Simulation summary

formula; symmetry; case; functional; remark; result
Hf9Si9C16P2; R3m; far pair; LDA; -; "calculated width of the largest electronic gap close to EF 0.926 eV; calculated energy separation between the highest filled and lowest empty states 0.000 eV"
(100) D022 Al3V surface; I4/mmm; 5.7 Å film; PET-OMat-S (machine-learned potential); -; γ_surf 1.84 J/m²
(001) beta-MnO2 surface; -; 4.3 Å film; PBE; not the ground state; total magnetic moment per atom 1.00 μ_B/atom
(001) face-centered cubic Au surface; -; 14.6 Å film; PBE+D3(BJ); -; DOS within ~0.2 eV of EF 0.265 states/eV per atom